Within PBEsol, In4Li5 (P-3m1, #164) is found to have an a-axis length of 4.712 Å, a c-axis lattice parameter of 8.774 Å, a crystallographic density Dx of 4.863 g/cm^3, an average nearest-neighbor distance of 2.856 Å and a smallest interatomic separation of 2.816 Å.
A (010)-oriented surface of Ta2O5 (ditantalum pentoxide) (Pmmn, #59) (film thickness 13.1 Å) was studied in HSE06@PBE, where its conduction band minimum below the vacuum level equals 4.0 eV. As measured, Ta2O5 (phase not stated) has an electron affinity of 3.3 eV.
Within WC, LuGa3 (Pm-3m) (remark: doubtful) is found to have a mean Fermi velocity ⟨vF⟩ of 7.506 10⁵ m/s.
A Br_Te center in AlGaLi2Te4 (I-4, #82) (Br doping level: 25%) was studied in LDA, where its calculated widest DOS gap near the Fermi level EF equals 0.971 eV and its calculated electronic gap between occupied and empty levels equals 0.000 eV.
An atomically thin sheet of CO2Si2 (I-4m2, #119) (1 ML) was studied in PBE+D3(BJ), where its VBM depth below vacuum equals 7.1 eV.
Within PBE, a (111)-oriented slab of CoSi2 (cobalt disilicide) (approx. thickness 9 Å, Ti instead of the outermost Si) is found to have a work function of 2.9 eV.
Within MACE-MPA-0 (machine-learned potential), Ce2Cu3Zn (Cm) is found to have a B0 of 67 GPa.
A C_N center (site 1 of 8) in Ge3N8Si3 (Pm, #6) (C doping level: 6.25%) was studied in HSE06@PBE (remark: doubtful), where its calculated widest DOS gap near the Fermi level EF equals 1.833 eV.
Within PBE, a S_P center in AlAsPY (Pmm2, #25) (1 of 8 replaced) (remark: doubtful: it includes the strain energy of another functional's geometry) is found to have a substitution energy E_sub of -0.8 eV.
A neutral V_Na center (site 2 of 2) in C3N6Na5 (Im-3m, #229) (vs. pure elements, 28 atoms/cell) was studied in PBE, where its ΔEf equals 3.3 eV.
Hg2MgS2Se(11-20) surface (P3m1, #156) (film thickness 8.5 Å) was studied in MACE-MPA-0 (machine-learned potential), where its surface energy equals 0.2 J m-2.
CdHgSTe(11-20) surface (R3m, #160) (film thickness 4.5 Å) was studied in PBE, where its VBM depth below vacuum equals 5.5 eV.